First-principles data

| Compound | Symmetry | System | Functional | Remark | Result |
|---|---|---|---|---|---|
| CoNi3Cu4 | P4mm | point defect Cd_Cu (site 2 of 3), 1 in 16 | r2SCAN+rVV10 | doubtful: it includes the strain energy of another functional's geometry | ΔE_sub 0.54 eV |
| Zn2GeTe4 | I-42m | (101) surface, 5.3 Å film | PET-OMAD-S (machine-learned potential) | - | surface energy 0.25 J/m2 |
| YRu2GeSi | I4mm | (100)-oriented surface, 4.2 Å film | optB88-vdW | - | work function φ 4.57 eV |
| LaPdGa2Si | Imm2 | (100)-oriented surface, 12.5 Å film | optB88-vdW | - | work function φ 4.05 eV |
| ordered HfSi0.25Ge0.75 | Pm-3m | - | r2SCAN | - | B0 124 GPa |
| CaIrGa3 | I4mm | (100)-oriented surface, 8.4 Å film | r2SCAN-L | doubtful: it includes the strain energy of another functional's geometry | surface energy 0.90 J/m2 |
| Pd3Au3Ag | P63/m | (0001)-oriented surface, 11.7 Å film | r2SCAN | - | surface energy 1.14 J/m2 |
| GeSSe | P21/c | isolated sheet, 2 layers | PET-OMat-S+D3(BJ) (machine-learned potential) | - | cleavage energy 0.29 J/m2 |
| SnSi2GeSe8 | C2 | - | PBEsol | - | static dielectric constant 10.7 |
| Ga7P3Sb4 | Cm | point defect Cd_Ga (site 1 of 7), 1 in 21 | r2SCAN | - | lattice parameter along the a axis 7.151 Å; length of lattice vector b 4.129 Å; c 24.02 Å; average distance from the impurity site to the 4 nearest atoms 2.712 Å; atomic volume change ΔΩ/Ω0 0.617 % |
| Ag2SnSe2Te | Cmc21 | (010)-oriented surface, 3.8 Å film | LDA | - | ionization potential 5.37 eV |
| Ge7C | Imm2 | neutral point defect V_Ge (site 1 of 7), 32-atom cell | r2SCAN | doubtful: the result may have an error that comes from the set-up or the analysis | average outward movement of the atoms coordinating the defect site 0.332 Å |
| MgMn5O8 | I-4m2 | point defect Re_Mn (site 1 of 2), 1 in 10 | PBEsol | not the ground state; doubtful: the moment doesn't fit the electron count, so bands are partly filled on this k-mesh | total spin magnetic moment of the cell 37.42 μB; largest single-site spin moment (m_max) 4.326 μB |
| Zr3S3Se2Te | P3m1 | point defect Ta_Zr (next to 6 S), 1 in 12 | HSE06+D3(BJ) | - | mean density of states in a window of roughly ±0.4 eV centred on EF 0.232 states/eV per atom |
| HfSe5 | Cmcm | neutral Hf vacancy, 36-atom cell | HSE06+D3(BJ) | doubtful: the moment doesn't fit the electron count, so bands are partly filled on this k-mesh | computed largest gap near EF 0.349 eV; computed ε(lowest unoccupied) − ε(highest occupied) 0.000 eV; total spin magnetic moment of the cell 1 μB; largest single-site spin moment (m_max) 0.207 μB |
| MgCd3Zn2O6 | Pm | neutral point defect V_Cd (site 3 of 3), 24-atom cell, from the pure elements | SCAN+rVV10 | doubtful: it includes the strain energy of another functional's geometry | ΔEf 5.24 eV |